the reaction 5 PtSi(s) + Pt(PF3)4(g) → 2 Pt2Si(s) + 2 PtP2(s) + 3 SiF4(g) / r2SCAN+rVV10//rev-vdW-DF2 (remark: this method missed its lab check, putting depositions too far uphill) / E_elec(products) − E_elec(reactants) -10.92 eV / reaction Gibbs energy at 200 °C with all gaseous species at partial pressures of 1 bar -11.92 eV / reaction Gibbs energy at 300 °C with all gaseous species at partial pressures of 1 bar -12.11 eV / reaction Gibbs energy at 400 °C with all gaseous species at partial pressures of 1 bar -12.29 eV
wurtzite GaN with 8.33% of the anions replaced by As, stress-free, Ga48N44As4 cell / r2SCAN+rVV10 (remark: this method missed its lab check) / ordinary component of the high-frequency dielectric tensor, E ⊥ c 6.01 / ε∞,∥ 6.36
ZrC (zirconium monocarbide) (space group Fm3̄m), cleavage along the (110) plane, with a stepped cut in a cell of 4.71 × 6.66 Å / r2SCAN+rVV10 on r2SCAN geometries (remark: not checked against measurements) / relaxed W_sep (two-surface total, lowest-energy r2SCAN geometry found) 5.74 J/m²
glassy TiO₂, reaction Ti-O + H2O → Ti-OH + H-O of one molecule with one Ti-O bond, at one 2.02 Å bond picked as typical, with the attacked Ti bonded to 6 O, and the leaving O to 3 Ti at angles of 101° and 138° to the bond / PBE0-D3(BJ) on r2SCAN+rVV10 geometries (remark: barely checked against measurements; a learned potential made the glass; other bonds change too; probably about 0.2 eV too low, to judge by coupled cluster on molecules; the search is unsure in glasses with a metal; the attacked bond doesn't fully break; a higher saddle may lie on the way) / barrier height ΔE‡ relative to the infinitely separated molecule and glass 1.58 eV
unsupported 5-cation-layer (111) slab cleaved from ferroelectric o-Hf₀.₅Zr₀.₅O₂ (Pca21), polar axis c, Hf and Zr in alternate planes, with 6 H2O taken up on each face per 45 Å² cell / r2SCAN+rVV10 (remark: not checked against measurements) / d_avg(OH–cation) for 2-fold coordination at the negative polar surface 2.14 Å / ⟨q_Bader⟩ for OH coordinated by 2 cations on the negative polar face -0.69 e / mean Bader charge of H2O bound to no cations (at the polarization's negative face) 0.00 e / mean metal–H₂O distance for H₂O bonded to 1 metal atom at the negative polar face 2.22 Å / average QTAIM charge of H₂O with 1 cation neighbor at the surface with negative polarization charge 0.01 e
fragmentation of a C6 chain adsorbed on Ir(111) into surface-bound CCCC and C2, chain-C6: a chain of bare carbon atoms / harmonic transition-state theory on optB88-vdW//rev-vdW-DF2 (remark: the same calculation in rev-vdW-DF2 missed its lab check on barriers) / log10(kf/s⁻¹) at 200 °C -10.1 / log10(kf/s⁻¹) at 300 °C -6.2 / log10(kf/s⁻¹) at 400 °C -3.3 / log10 of the reverse reaction rate per site in s⁻¹ at unit coverages and 300 °C 2.5
amorphous InGaZnO4, O atom (bonded to 3 In and 1 Ga; 3.30 Å from the defect) at interstitial H (charge -1; as a hydroxyl; nearest metals Zn at 2.2 Å, Ga at 2.4 Å, Ga at 2.6 Å, In at 2.7 Å and Ga at 3.1 Å) / HSE06 on r2SCAN geometries (remark: such values missed their lab check; a learned potential made the glass; the structure isn't a minimum in HSE06; metals trap two of the electrons, and in HSE06 such forms are almost never as stable as charge +1; includes a lasting rearrangement of the glass) / NQCC C_Q for ¹⁷O 2.50 MHz
a shorted capacitor of tetragonal (P4mm) BaTiO3 (001) between SrO-ended SrRuO3(001) electrodes, 17 cation planes thick, ending in TiO2, cubic perovskite SrRuO3 strained to fit the film, abrupt single-domain model, with Al in place of all the outermost cations at its top interface, polarized toward the top interface, reached by spontaneous reversal from the opposite polarity, planes counted from the interface that the polarization points away from / r2SCAN+rVV10 (remark: not checked against measurements) / local density of states at the Fermi energy in cation plane 7 7.4e-07 per eV per cation / local density of states at the Fermi energy in cation plane 8 1.7e-08 per eV per cation / local density of states at the Fermi energy in cation plane 9 7.6e-07 per eV per cation / local density of states at the Fermi energy in cation plane 10 4.1e-08 per eV per cation / local density of states at the Fermi energy in cation plane 11 8.4e-06 per eV per cation / local density of states at the Fermi energy in cation plane 12 1.3e-06 per eV per cation
amorphous indium gallium zinc oxide with an atomic ratio of In:Ga:Zn = 4:1:1, In atom (bonded to 6 O; 3.88 Å from the defect) at an O vacancy (charge +2; the missing O was bonded to 4 In; nearest metals In at 2.3 Å, In at 2.3 Å, In at 2.5 Å, In at 2.6 Å and Ga at 3.7 Å) / LAK on r2SCAN geometries (remark: such values missed their lab check, which had only other elements; a learned potential made the glass) / QCC C_Q for In-115 269 MHz
isolated neutral K–Hf diatomic system, lowest electronic state found, the interaction energy over the bare nuclei's repulsion / scalar-relativistic r2SCAN (remark: not checked against measurements; lacks spin-orbit coupling, which matters here) / φ(r = 1 Å) 0.00725 / φ(r = 1.1 Å) 0.00525 / φ(r = 1.2 Å) 0.00385 / φ(r = 1.3 Å) 0.00285 / φ(r = 1.4 Å) 0.00212 / φ(r = 1.5 Å) 0.00156
SnO2 (P42/mnm) with Se on 2.08% of the O sites (1.1×10²¹ cm⁻³), periodic array of neutral dopants, at the undoped r2SCAN lattice, site symmetry m, no spin-orbit coupling / LAK on r2SCAN geometries (remark: not checked against measurements; another form is close in energy, and other methods may prefer it) / theoretical mean energy of the second-lowest impurity band in the gap (above the valence band edge) 0.65 eV / theoretical bottom of the second-lowest impurity band in the gap (above the valence band edge) 0.63 eV / theoretical top of the second-lowest impurity band in the gap (above the valence band edge) 0.68 eV / filling of the second-lowest impurity band in the gap 100 % / share on Se of the second-lowest impurity band in the gap 45 % / share on Se's neighbors of the second-lowest impurity band in the gap 5 %
Al(CH₃)₂ClF(a) → Al(CH₃)₂F(a) + Cl(a) on the Al-terminated (100) face of RuAl / harmonic transition-state theory on r2SCAN+rVV10//rev-vdW-DF2 (remark: the same calculation in rev-vdW-DF2 missed its lab check on barriers) / log10(kf/s⁻¹) at 200 °C 10.7 / log10(kf/s⁻¹) at 300 °C 10.8 / log10(kf/s⁻¹) at 400 °C 10.9 / log10 of the reverse reaction rate per site in s⁻¹ at unit coverages and 300 °C 11.2
gaseous B(SiH3)2, name: bis(silyl)boron / binary-encounter-Bethe (BEB) theory on Hartree-Fock orbitals with an ωB97M-V threshold (remark: not checked against measurements) / peak electron-impact total ionization cross section (TICS) 11.1 Å² / electron energy at which the ionization cross section peaks 59 eV
amorphous In-Ga-Zn oxide (In:Ga:Zn = 5:1:6), In atom (with a share of the trapped electrons; neighbours O at 2.14, 2.17, 2.19 and 2.46 Å; nearest metal Zn at 2.54 Å; 1.52 Å from the defect) at an O vacancy (charge 0; the missing O was bonded to 1 In and 3 Zn; nearest metals In at 1.5 Å, Zn at 1.5 Å, Zn at 2.4 Å, Zn at 2.9 Å and In at 3.5 Å) / LAK ΔSCF on r2SCAN geometries (remark: not checked against measurements; a learned potential made the glass; it may ionize in a larger cell) / EB(In 3d) − ⟨EB(In 3d, defect-free film)⟩ -0.54 eV
the reaction Co(Me-amd)2(g) + 3/2 Al(CH3)2Cl(g) → CoAl(s) + 1/2 AlCl3(g) + 2 CH3CN(g) + 5/2 C2H2(g) + 2 HCN(g) + 7 H2(g), Me-amd: N,N'-dimethylacetamidinate / r2SCAN+rVV10//rev-vdW-DF2 (remark: this method missed its lab check, putting depositions too far uphill) / E_elec(products) − E_elec(reactants) 12.30 eV / reaction Gibbs energy at 200 °C with all gaseous species at partial pressures of 1 bar 3.51 eV / reaction Gibbs energy at 300 °C with all gaseous species at partial pressures of 1 bar 2.05 eV / reaction Gibbs energy at 400 °C with all gaseous species at partial pressures of 1 bar 0.58 eV
GaP (gallium(III) phosphide), gallium-site silicon, charge +1 / DFT (r2SCAN) / on-site IFC of Si (isotropic) 14.1 eV/Å²